{"formula": "Ir1 Mn2 Sc3 Sn3", "sg": "Amm2, no. 38", "xc": "BLYP", "calculated band gap [eV]": 0.00}
{"formula": "Ba2 O6 Ru1 Sb2 Sr1", "sg": "P3̄m1, no. 164", "xc": "MACE-MPA-0 (machine-learned potential)", "elastic stiffness c44 [GPa]": 11.11, "maximum zone-centre vibrational frequency of the computational cell [cm^-1]": 420.7, "ν (Hill average)": 0.389, "isotropic aggregate VP [km/s]": 3.699, "transverse wave speed cT in a polycrystalline solid [km/s]": 1.575, "Debye characteristic temperature from elastic data [K]": 204.4}
{"formula": "Ni3GaTe2", "case": "sheet", "xc": "DFT-PBEsol", "WF [eV]": 4.26}
{"formula": "6R-tantalum(IV) sulfide", "sg": "R3m, no. 160", "xc": "DFT-r2SCAN", "DOS within ~0.4 eV of EF [states/eV per atom]": 0.503}
{"formula": "Au1 Ba2 Cu1", "sg": "Amm2, no. 38", "xc": "rev-vdW-DF2", "DOS within ~0.4 eV of EF [states/eV per atom]": 0.672}
{"formula": "Ca2 In3 Rh1", "sg": "R3̄m, no. 166", "case": "Sr replacing Ca (Sr_Ca), 1 out of 8", "xc": "DFT-r2SCAN", "energy of substitution [eV]": 0.22}
{"formula": "Ag1 Pd4 Sr1", "sg": "F4̄3m, no. 216", "case": "Zr replacing Sr (Zr_Sr), 1 out of 4", "xc": "r2SCAN+SOC", "energy of substitution [eV]": -0.31}
{"formula": "C1 Rh1 Ti2", "sg": "R3̄m, no. 166", "xc": "AM05", "DOS within ~0.2 eV of EF [states/eV per atom]": 0.662, "average electron speed at the Fermi level [10⁵ m/s]": 3.244}